Calculations on RbScO2 (P63/mmc) (-2% uniaxial strain along [1-100]) with PET-OMAD-S (machine-learned potential) yield a softest optical mode frequency at q = 0 (negative if unstable) of 68.44 cm⁻¹.